Calculated properties

Task: estimate the HSE06 on r²SCAN geometries result for NaCl (Fm3̄m) (under uniaxial tension along [110], all other stress components relaxed) (remark: the same calculation in r2SCAN missed its lab check; in r2SCAN an instability sets in before the peak).
Answer: ideal tensile strength estimated at the r2SCAN peak strain 4.93 GPa

Task: estimate the RPBE result for the fcc Rh Σ5(001) twist GB with Ni solute (solute coverage 1.38 atoms/nm²) (remark: the same calculation in r2SCAN missed its lab check).
Answer: segregation energy at the most stable site, relative to the most stable site in bulk Rh (negative = bound) -0.15 eV

Task: estimate the harmonic transition-state theory on rev-vdW-DF2 result for SiCl₄* dissociating to SiCl₃* + Cl* on Co/Si-terminated CoSi(100) at 3.2 Me-amd/nm² (1.56 nm² cell, Me-amd: N,N'-dimethylacetamidinate) (remark: this method missed its lab check on clean surfaces' barriers; the layer has a lower arrangement that the search missed; the barrier may be too low, as DFT didn't follow the whole path; a lower path may have been missed; any barrier to entering the layer is left out; may be too fast, as any rise to the separated fragments isn't counted).
Answer: base-10 logarithm of the reaction probability per incident gas molecule at 300 °C, if not blocked by the layer -2.4

Q: What does r²SCAN on HSE06 geometries give for a Nb_Al center in corundum (Al₂O₃) (charge 0, spin 1, about C3 symmetry, nucleus: O with 3 Al at 1.82 to 1.97 Å and 1 Nb at 2.04 Å, 2.04 Å from the atom with the most spin, mean of 3 alike) (remark: in a test radical the isotropic part was over 25% off the all-electron value)?
A: The isotropic ¹⁷O hyperfine constant A_iso is -2.40 MHz and the A_dip(¹⁷O) (A∥ = A_iso + 2A_dip) is 1.99 MHz.

Task: estimate the PBEsol ΔSCF on r²SCAN+rVV10 geometries result for a surface Pd atom (bonded to 9 Pd, and to 2 C of the adsorbate; 0.1 Å above the adsorbate-free surface's top heavy atom; one of 2 alike) beside intact adsorbed aniline on pristine Pd(111) (surface concentration Γ = 0.95 nm⁻²) (remark: its lab check passed, but had no case like this).
Answer: Pd 3d5/2 binding energy (referenced to the Fermi level, calibrated to one measured line) 335.63 eV and Pd 3d5/2 CLS relative to the substrate component 0.55 eV

Task: estimate the RPBE//rev-vdW-DF2 result for Al(CH₃)Cl₂ on the (101) face of Al/Cu-terminated θ-CuAl₂ (remark: the same calculation in rev-vdW-DF2 missed its lab check).
Answer: adsorption energy E_ads (negative = bound) -0.57 eV and ΔE_f [Al(s), CH₄(g), HCl(g), H₂(g) reference] -1.99 eV

Task: estimate the transition-state theory on RPBE with r²SCAN+rVV10's prefactor result for Pt/Al(111) (single adatom, 3% biaxial compression) (remark: not checked against measurements; only a scale, as the barrier is under 3 kT).
Answer: rate constant k_hop(250 °C) per path, easiest direction 2.1e+11 s⁻¹ and rate constant k_hop(400 °C) per path, easiest direction 3.6e+11 s⁻¹

Task: estimate the r²SCAN-D4//ωB97X-D3(BJ) result for the gas-phase dissociative electron attachment e⁻ + NbF4(OiPr) → NbF3(OiPr)⁻ + F (remark: not checked against measurements).
Answer: 0 K thermochemical threshold energy 4.64 eV

Task: estimate the PBEsol result for the band of the C-H stretch of CH bonded to two C and Hf (10 modes per cell) at the reacting site after the step O-H* + HfCp2Me2 → O-Hf(C5H5)2Me* + CH4 on Q³ α-cristobalite SiO₂(101) surface (4.9 SiOH nm⁻²) (1.6 nm² surface cell) (remark: such values missed their lab check in r2SCAN+rVV10; the product may have lower forms).
Answer: intensity-weighted centroid of the harmonic frequencies 3157 cm^-1

Task: estimate the RPBE//rev-vdW-DF2 result for CO adsorbed on Mo(110) already carrying 11.6 C adatoms per square nanometre (supercell area of 1.12 nm²) (remark: the same calculation in rev-vdW-DF2 missed its lab check on clean surfaces; the surface itself rearranges; the layer rearranges into a lower form than its reference; the search may have missed a lower arrangement of the layer; may include a further rebuilding of the surface).
Answer: adsorption energy E_ads (negative = bound) -1.29 eV and change in adsorption energy relative to the clean surface (positive = weaker binding) 0.16 eV

Task: estimate the CCSD(T)//ωB97X-D3(BJ) result for the gas-phase dissociative electron attachment e⁻ + TiH(NHMe)3 → Ti(NHMe)3⁻ + H (remark: not checked against measurements; a ground state's spin is unsure).
Answer: 0 K thermochemical threshold energy 3.02 eV

Task: estimate the RPBE ΔSCF on r²SCAN+rVV10 geometries result for a surface Al atom (bonded to 6 Ni and 2 Al, and to Cl of the adsorbate; 0.1 Å above the adsorbate-free surface's top heavy atom) beside intact adsorbed WOCl4 on NiAl(110) (clean surface) (surface concentration Γ = 1.08 nm⁻²) (remark: its lab check passed, but had no case like this; partly dissociated, with a bond stretched by over 18%).
Answer: Al 2p3/2 CLS relative to the substrate component 0.37 eV